Simulation summary

Cs3BiSbBr9 (P3m1) (uniaxial strain ε = +1.2% along [1-100]) was studied in GGA-PBE, where its length of lattice vector a equals 8.253 angstrom, its length of lattice vector c equals 9.988 angstrom, its crystal density equals 4.114 g/cm^3, its mean nearest-neighbour distance equals 3.060 angstrom, its shortest Bi–neighbor distance in the first coordination shell equals 2.780 angstrom and its longest Bi bond length in the first coordination shell equals 3.002 angstrom.